## cubic SnPd2Dy in Fm-3m, no. 225
r²SCAN results
unscreened plasma energy of free electrons: 4.52 eV
lowest plasmon: 12.96 eV
plasmonic quality −ε1/ε2 at 633 nm: 0.42
sunlight absorbed by an opaque piece: 43 %
daylight through a 10 nm film: 40 %
mean interband ε2 from 800 to 2500 nm: 30

## tetragonal In6Ir4La in I-42m, no. 121
r²SCAN results
unscreened plasma energy of free electrons: 2.32 eV
least unscreened plasma energy over polarisations: 2.06 eV
lowest plasmon: 12.03 eV
sunlight absorbed by an opaque piece: 48 %
daylight through a 10 nm film: 31 %
width of hyperbolic range: 0.00 eV

## tetragonal ScAmSb in P4/nmm, no. 129
r2SCAN+rVV10 results
unscreened plasma energy of free electrons: 2.06 eV
least unscreened plasma energy over polarisations: 1.72 eV
lowest plasmon: 13.87 eV
sunlight absorbed by an opaque piece: 63 %
daylight through a 10 nm film: 47 %
width of hyperbolic range: 0.00 eV

## tetragonal Ag4PtCa5 in P4/mmm, no. 123
r²SCAN results
unscreened plasma energy of free electrons: 5.57 eV
lowest plasmon: 10.44 eV
plasmonic quality −ε1/ε2 at 633 nm: 1.2
sunlight absorbed by an opaque piece: 31 %
daylight through a 10 nm film: 48 %
width of hyperbolic range: 0.00 eV

## orthorhombic CuNi3Sr3 in Cmcm, no. 63
r²SCAN results
unscreened plasma energy of free electrons: 2.58 eV
least unscreened plasma energy over polarisations: 2.37 eV
lowest plasmon: 7.50 eV
plasmonic quality −ε1/ε2 at 633 nm: 0.07
sunlight absorbed by an opaque piece: 46 %
daylight through a 10 nm film: 32 %

## orthorhombic SnGa5Mg6 in Cmmm, no. 65
r²SCAN results
unscreened plasma energy of free electrons: 9.24 eV
least unscreened plasma energy over polarisations: 8.79 eV
lowest plasmon: 13.17 eV
plasmonic quality −ε1/ε2 at 633 nm: 0.63
sunlight absorbed by an opaque piece: 17 %
daylight through a 10 nm film: 18 %

## orthorhombic SnAu2La2 in Immm, no. 71
r²SCAN results
unscreened plasma energy of free electrons: 3.85 eV
least unscreened plasma energy over polarisations: 3.38 eV
lowest plasmon: 12.26 eV
plasmonic quality −ε1/ε2 at 633 nm: 0.34
sunlight absorbed by an opaque piece: 42 %
daylight through a 10 nm film: 32 %

## tetragonal Ru5Hf2GeB2 in P4/mbm, no. 127
r²SCAN results
unscreened plasma energy of free electrons: 3.39 eV
least unscreened plasma energy over polarisations: 2.19 eV
lowest plasmon: 22.36 eV
sunlight absorbed by an opaque piece: 51 %
daylight through a 10 nm film: 24 %
width of hyperbolic range: 0.00 eV

## tetragonal EuFr2F4 in I4/mmm, no. 139
r²SCAN results
unscreened plasma energy of free electrons: 1.06 eV
least unscreened plasma energy over polarisations: 0.98 eV
lowest plasmon: 0.68 eV
interband onset: 2.54 eV
width of clear window above plasmon: 1.86 eV
sunlight absorbed by an opaque piece: 94 %

## Y3Cu2Zn in P-3m1
r²SCAN results
unscreened plasma energy of free electrons: 4.05 eV
least unscreened plasma energy over polarisations: 3.94 eV
lowest plasmon: 12.23 eV
plasmonic quality −ε1/ε2 at 633 nm: 0.15
sunlight absorbed by an opaque piece: 43 %
daylight through a 10 nm film: 42 %

## HfPd6Bi in P4/mmm
r²SCAN results
unscreened plasma energy of free electrons: 3.22 eV
least unscreened plasma energy over polarisations: 2.68 eV
sunlight absorbed by an opaque piece: 42 %
daylight through a 10 nm film: 14 %
width of hyperbolic range: 0.00 eV
mean interband ε2 from 800 to 2500 nm: 33

## Co3IrTe8 in C2/m
r2SCAN+rVV10 results
unscreened plasma energy of free electrons: 3.95 eV
least unscreened plasma energy over polarisations: 2.97 eV
lowest plasmon: 19.12 eV
sunlight absorbed by an opaque piece: 45 %
daylight through a 10 nm film: 24 %
width of hyperbolic range: 0.00 eV